[hybrid DFT (HSE06)] Ba₂Co₃IrAs₄ (space group C222, no. 21) (remark: doubtful: the cell and its end members may not have kept one structure): E_mix (ref. BaIr₂As₂ and BaCo₂As₂, both I4/mmm) = -176.0 meV per atom